Computed values

a-InGaZnO4 obtained at a quenching rate of 270 K ps⁻¹, Zn atom (bonded to 4 O; to 5 O without the defect; 3.91 Å from the defect) at an O vacancy (charge 0; the missing O was bonded to 1 In, 1 Ga and 2 Zn; nearest metals Zn at 1.8 Å, Ga at 1.9 Å, In at 2.0 Å, Zn at 2.5 Å and Zn at 3.7 Å) | LAK on r²SCAN geometries (remark: such values missed their lab check; a learned potential made the glass) | ⁶⁷Zn quadrupolar coupling constant C_Q: 28.1 MHz
a-In-Zn-O (cation ratio In:Zn = 1:5), Zn atom (bonded to 4 O; 2.52 Å from the defect) at interstitial H (charge -1; as a hydroxyl; nearest metals Zn at 2.4 Å, Zn at 2.5 Å, In at 2.6 Å, Zn at 2.7 Å and In at 2.9 Å) | LAK on r²SCAN geometries (remark: such values missed their lab check; a learned potential made the glass; it may ionize in a larger cell; metals trap two of the electrons, and in HSE06 such forms are almost never as stable as charge +1) | ⁶⁷Zn quadrupolar coupling constant C_Q: 23.5 MHz
amorphous phase of In-Ga-Zn-O with 5:1:3 cation stoichiometry, Zn atom (bonded to 4 O at 1.86 to 2.23 Å), defect-free, quenched sample 4 | LAK on r²SCAN geometries (remark: such values missed their lab check; a learned potential made the glass) | ⁶⁷Zn quadrupolar coupling constant C_Q: 38.6 MHz
a-Ga-Zn-O (cation ratio Ga:Zn = 1:1), Zn atom (bonded to 4 O; to 5 O without the defect; 2.61 Å from the defect) at interstitial H (charge -1; as a hydroxyl; nearest metals Ga at 2.2 Å, Ga at 2.4 Å, Zn at 2.4 Å, Zn at 2.6 Å and Zn at 2.7 Å) | r2SCAN (remark: such values missed their lab check; a learned potential made the glass; metals trap two of the electrons, and in HSE06 such forms are almost never as stable as charge +1; includes a lasting rearrangement of the glass) | ⁶⁷Zn quadrupolar coupling constant C_Q: 15.4 MHz | EFG tensor asymmetry: 0.18
amorphous phase of In-Ga-Zn-O with 1:1:2 cation stoichiometry, Zn atom (bonded to 4 O at 1.88 to 2.00 Å), defect-free, quenched sample 3 | LAK on r²SCAN geometries (remark: such values missed their lab check; a learned potential made the glass) | ⁶⁷Zn quadrupolar coupling constant C_Q: -20.8 MHz
amorphous phase of In-Ga-Zn-O with 5:1:6 cation stoichiometry, Zn atom (neighbours O at 1.87, 1.89 and 1.99 Å; nearest metal Zn at 2.66 Å; 2.62 Å from the defect) at an O vacancy (charge +2; the missing O was bonded to 2 In and 2 Zn; nearest metals In at 2.5 Å, Zn at 2.6 Å, Zn at 2.6 Å, Zn at 2.6 Å and In at 2.7 Å) | r2SCAN (remark: such values missed their lab check; a learned potential made the glass) | ⁶⁷Zn quadrupolar coupling constant C_Q: 47.6 MHz | EFG tensor asymmetry: 0.58
a-In-Zn-O (cation ratio In:Zn = 1:3), Zn atom (bonded to 4 O at 1.97 to 2.03 Å), defect-free, quenched sample 1 | r²SCAN with semicore states (remark: such values missed their lab check; a learned potential made the glass; the sign means little, as η is near 1) | ⁶⁷Zn quadrupolar coupling constant C_Q: 16.3 MHz
amorphous Ga-Zn oxide (Ga:Zn = 1:5), Zn atom (bonded to 4 O; 3.46 Å from the defect) at interstitial H (charge -1; as H on metal; nearest metals Zn at 1.6 Å, Zn at 2.7 Å, Zn at 2.8 Å, Zn at 3.0 Å and Zn at 3.2 Å) | HSE06 on r²SCAN geometries (remark: such values missed their lab check; a learned potential made the glass; usually not the lowest form at this charge; includes a lasting rearrangement of the glass; the sign means little, as η is near 1) | ⁶⁷Zn quadrupolar coupling constant C_Q: 18.1 MHz
amorphous phase of In-Ga-Zn-O with 4:2:3 cation stoichiometry, Zn atom (bonded to 4 O; 3.39 Å from the defect) at an O vacancy holding one H (charge -1; as H on metal; the missing O was bonded to 1 In, 1 Ga and 2 Zn; nearest metals Zn at 1.6 Å, In at 2.0 Å, In at 2.2 Å, Zn at 2.3 Å and Ga at 3.0 Å) | LAK on r²SCAN geometries (remark: such values missed their lab check; a learned potential made the glass; it may ionize in a larger cell; metals trap two of the electrons, and in HSE06 such forms are almost never as stable as charge +1; the sign means little, as η is near 1) | ⁶⁷Zn quadrupolar coupling constant C_Q: -15.2 MHz
amorphous phase of In-Ga-Zn-O with 1:3:2 cation stoichiometry, Zn atom (bonded to 4 O at 1.94 to 2.17 Å), defect-free, quenched sample 2 | r2SCAN (remark: such values missed their lab check; a learned potential made the glass) | ⁶⁷Zn quadrupolar coupling constant C_Q: 32.3 MHz | EFG tensor asymmetry: 0.33
amorphous In-Ga-Zn oxide (In:Ga:Zn = 2:1:1), Zn atom (bonded to 4 O; 3.72 Å from the defect) at an O vacancy (charge +2; the missing O was bonded to 2 In and 1 Ga; nearest metals In at 2.2 Å, Ga at 2.7 Å, Zn at 2.7 Å, In at 2.7 Å and Zn at 3.0 Å) | HSE06 on r²SCAN geometries (remark: such values missed their lab check; a learned potential made the glass) | ⁶⁷Zn quadrupolar coupling constant C_Q: 19.7 MHz
a-In-Zn-O (cation ratio In:Zn = 1:2), Zn atom (bonded to 5 O at 1.96 to 2.34 Å), defect-free, quenched sample 2 | LAK on r²SCAN geometries (remark: such values missed their lab check; a learned potential made the glass) | ⁶⁷Zn quadrupolar coupling constant C_Q: -18.5 MHz
amorphous In-Zn oxide (In:Zn = 1:1), Zn atom (bonded to 4 O; 2.90 Å from the defect) at interstitial H (charge +1; as a hydroxyl; nearest metals Zn at 2.5 Å, In at 2.6 Å, In at 2.6 Å, Zn at 2.6 Å and Zn at 2.9 Å) | HSE06 on r²SCAN geometries (remark: such values missed their lab check; a learned potential made the glass; includes a lasting rearrangement of the glass) | ⁶⁷Zn quadrupolar coupling constant C_Q: -24.7 MHz
a-Ga-Zn-O (cation ratio Ga:Zn = 2:1), Zn atom (bonded to 4 O; 3.91 Å from the defect) at an O vacancy holding one H (charge -1; as H on metal; the missing O was bonded to 2 Ga and 1 Zn; nearest metals Ga at 1.4 Å, Zn at 1.5 Å, Ga at 2.1 Å, Zn at 3.1 Å and Ga at 3.3 Å) | HSE06 on r²SCAN geometries (remark: such values missed their lab check; a learned potential made the glass; metals trap two of the electrons, and in HSE06 such forms are almost never as stable as charge +1) | ⁶⁷Zn quadrupolar coupling constant C_Q: -17.9 MHz
amorphous In-Ga-Zn oxide (In:Ga:Zn = 1:2:1), Zn atom (bonded to 4 O; 3.49 Å from the defect) at interstitial H (charge +1; as a hydroxyl; nearest metals Ga at 2.4 Å, Ga at 2.4 Å, Ga at 2.7 Å, Ga at 2.8 Å and Ga at 3.2 Å) | LAK on r²SCAN geometries (remark: such values missed their lab check; a learned potential made the glass; includes a lasting rearrangement of the glass) | ⁶⁷Zn quadrupolar coupling constant C_Q: 27.9 MHz
amorphous phase of In-Ga-Zn-O with 1:4:1 cation stoichiometry, Zn atom (bonded to 5 O at 1.91 to 2.41 Å), defect-free, quenched sample 1 | r2SCAN (remark: such values missed their lab check; a learned potential made the glass; the sign means little, as η is near 1) | ⁶⁷Zn quadrupolar coupling constant C_Q: -24.1 MHz | EFG tensor asymmetry: 0.96
amorphous phase of In-Ga-Zn-O with 1:3:6 cation stoichiometry, Zn atom (bonded to 4 O; 3.75 Å from the defect) at an O vacancy holding one H (charge -1; as H on metal; the missing O was bonded to 1 Ga and 3 Zn; nearest metals Zn at 1.4 Å, Zn at 1.4 Å, Zn at 1.6 Å, Zn at 3.4 Å and Zn at 3.4 Å) | HSE06 on r²SCAN geometries (remark: such values missed their lab check; a learned potential made the glass; metals trap two of the electrons, and in HSE06 such forms are almost never as stable as charge +1) | ⁶⁷Zn quadrupolar coupling constant C_Q: 21.7 MHz
amorphous phase of In-Ga-Zn-O with 3:1:2 cation stoichiometry, Zn atom (bonded to 5 O at 1.90 to 2.43 Å), defect-free, quenched sample 3 | r²SCAN with semicore states (remark: such values missed their lab check; a learned potential made the glass) | ⁶⁷Zn quadrupolar coupling constant C_Q: -17.7 MHz